Simulation summary

N vacancy in a TaN(001)/amorphous HfO2/TaN(001) stack, 6-fold Ta-coordinated site in the electrode, 4.5 Å from interface 1, 8.0×10¹³ cm⁻² by r2SCAN (remark: one site in one model) → shortest distance across the vacancy, Ta-Ta 2.84 Å
NH2N* → NHN* + H* on Ir(111) by rev-vdW-DF2 (remark: this method missed its lab check) → E_a from the adsorbed reactant 1.04 eV
B–H2O bond cleavage in gas-phase B(OH2) by B2GP-PLYP-D3(BJ)//ωB97X-D3(BJ) (remark: not checked against measurements; the neutral has a lower form) → bond dissociation energy D_0 0.17 eV
gaseous Be2B4H16 in the saturated vapor over solid Be(BH4)2, polymeric chains, space group I41cd, 8 formula units in the primitive cell by rev-vdW-DF2 (remark: this method missed its lab check on differences between like compounds; melting and decomposition are ignored; this functional's sublimation energies depend on the pseudopotentials) → mol. frac. at temp. where VP is 1 Torr 2.9e-05
pair of neutral Zr and Ru atoms in vacuum, pair energy minus the sum of the isolated-atom energies, lowest state found by scalar-relativistic MP2 (remark: not checked against measurements; less sure, as one determinant describes the pair poorly; far from CCSD(T), as second order isn't enough) → interatomic potential at 1.4 Å 14.09 eV, interatomic potential at 1.5 Å 3.592 eV, interatomic potential at 1.6 Å -2.746 eV
indium gallium oxide (amorphous, 1 In per 1 Ga), O atom (bonded to 1 In and 2 Ga; 3.60 Å from the defect) at an O vacancy holding two H (charge +2; as one H on metal and a hydroxyl; the missing O was bonded to 1 In and 2 Ga; nearest metals Ga at 1.6 Å, In at 2.1 Å, Ga at 2.7 Å, Ga at 3.0 Å and In at 3.2 Å) by r2SCAN (remark: not checked against measurements; a learned potential made the glass; without the cell's charged background, about 0.2 eV higher per unit of positive charge; with the core hole its sign may differ) → O 1s binding energy shift without final-state effects, relative to the O average in the defect-free film 0.09 eV, initial-state O 1s core-level binding energy shift relative to the same atom in the defect-free structure 0.01 eV
gas-phase reaction SiI3CH2CHCH2 → SiI2CHCHCH2 + HI by rev-vdW-DF2//PBE0-D3(BJ) (remark: not checked against measurements) → enthalpy of reaction at 298 K 252.3 kJ/mol
In-Ga-Zn oxide (amorphous, 3:1:1 metal atomic ratio), Ga atom (neighbours O at 1.83, 1.83, 1.91 and 1.92 Å; H at 1.95 Å; nearest metal Ga at 3.04 Å; 1.95 Å from the defect) at interstitial H (charge 0; as H on metal; nearest metals In at 1.9 Å, Ga at 2.0 Å, Zn at 2.4 Å, In at 3.5 Å and Zn at 3.6 Å) by LAK on r2SCAN geometries (remark: a learned potential made the glass; the structure isn't a minimum in HSE06; the isotropic part lacks core polarization; this form is never the stable one in HSE06) → ⁶⁹Ga isotropic HFC constant -149 MHz, smallest-magnitude principal value of the ⁶⁹Ga hyperfine tensor -131 MHz, principal ⁶⁹Ga hyperfine coupling constant of intermediate magnitude -155 MHz, principal ⁶⁹Ga hyperfine coupling constant of largest magnitude -161 MHz